Computed values

Crystal & Space group & Case & Theory & Remark & Average electron effective mass [m_0] & observed \\
\hline
La3YO6 & P3m1 & -0.5% biaxial strain in the (0001) plane & GGA-PBE & - & 1.59 & - \\
ordered Ge₁.₅Si₁.₅N₄ & Imm2, #44 & biaxially strained by -1.5% in the (001) plane & PBE+D3 & - & 0.36 & - \\
ScSbSe3 & - & sheet & r²SCAN & - & 0.26 & - \\
HAlO2 & Cmc21 & - & PBE+D3(BJ) & - & 0.43 & - \\
HfGe₄SiN₈ & R3m, #160 & - & GGA-PBE & - & 0.19 & - \\
B₂PN & P4̄m2, #115 & biaxially strained by -1.6% in the (001) plane & GGA-PBEsol & doubtful: the gap is so narrow that the bands may be inverted & 0.21 & - \\
phosphorus trichloride & R3̄, #148 & at 1 GPa & rSCAN & - & 1.64 & - \\
LuIn₃O₆ (lutetium indium oxide) & R3, #146 & - & WC & - & 0.21 & - \\
Ba₂BiTaO₆ (barium bismuth tantalum oxide) & Pmm2, #25 & in the Pb₂BiTaO₆ lattice & rev-vdW-DF2 & - & 0.97 & - \\
ordered Cd₀.₈Hg₀.₂S & Imm2, #44 & under biaxial strain of +3% in the (001) plane, other dimensions fixed & GGA-PBEsol & - & 0.07 & - \\
thortveitite-type lutetium pyrosilicate & - & biaxially strained by +1% in the (001) plane & optB88-vdW & - & 0.48 & - \\
CuInCl₄ (copper indium chloride) & P2/m, #10 & - & DFT-LDA & - & 0.49 & - \\
TaVO₅ (tantalum vanadium oxide) & Pmm2, #25 & +4.5% shear, axes [010] and [001] & GLLB-SC & - & 2.63 & - \\
A-gadolinia & - & [112̄0] axis strained uniaxially by -1% & GGA-PBEsol & doubtful & 3.15 & - \\
YSc₂GaN₄ (yttrium scandium gallium nitride) & I4̄m2, #119 & - & GGA-PBEsol & - & 0.25 & - \\
zirconium germanate & P321, #150 & at 0.5 GPa & r²SCAN & - & 0.64 & - \\
8H-zinc sulphide & - & - & GGA-PBE & - & 0.18 & ZnS (phase not stated): electron mass = 0.28 m_e (at Γ) \\
ordered InTe₀.₂₅Se₀.₂₅S₀.₅ & Fmm2, #42 & - & r²SCAN & doubtful: the gap is so narrow that the bands may be inverted & 0.41 & - \\
SnPbHf₂O₆ (tin lead hafnium oxide) & Amm2, #38 & - & GGA-PBE & - & 0.35 & - \\
ordered Mg₀.₅Zn₀.₅Sc₂O₄ & F4̄3m, #216 & +2.4% uniaxial deformation along [001], cell otherwise fixed & GLLB-SC & - & 0.55 & - \\
RbGaF₄ (rubidium gallium fluoride) & I4̄m2, #119 & - & DFT-LDA & - & 0.57 & - \\
CsCu₂Br₃ (cesium copper bromide) & Cmcm, #63 & in the CsCu₂I₃ lattice & GLLB-SC & - & 0.45 & - \\
Lu₂Ge₂O₅ & P3̄m1, #164 & - & rVV10 & - & 0.35 & - \\
CuGaSiO4 & Cc & - & GGA-PBE & - & 1.42 & - \\
yttrium oxyselenide & P3̄m1, #164 & [0001] axis strained uniaxially by -2% & GGA-PBE & - & 0.65 & - \\
Sc₄In₃N₇ (scandium indium nitride) & R3m, #160 & - & GGA-PBE & - & 0.53 & - \\
Ba₃SrNb₂O₉ (barium strontium niobium oxide) & P3̄m1, #164 & biaxially strained by -1.5% in the (0001) plane & GGA-PBE & doubtful & 0.77 & - \\
SrAl₂TiO₆ (strontium aluminum titanium oxide) & P4/mmm, #123 & - & GGA-PBE & - & 0.95 & - \\
Na₂MnCl₄ (sodium manganese chloride) & Pbam, #55 & [001] axis strained uniaxially by -1.5% & GGA-PBE & doubtful & 2.80 & - \\
ordered Zn₀.₅Cd₀.₅Sn₂O₃ & Cm, #8 & under biaxial strain of +1.5% in the (010) plane, other dimensions fixed & GGA-PBE & - & 0.81 & - \\
matlockite-type BaFCl & P4/nmm, #129 & at 3 GPa & GGA-PBE & - & 0.56 & - \\
ordered Ba₀.₅Sr₀.₅HfO₃ & P4/mmm, #123 & +4.5% shear, axes [001] and [110] & r²SCAN & doubtful: the result may have an error that comes from the set-up or the analysis & 0.48 & - \\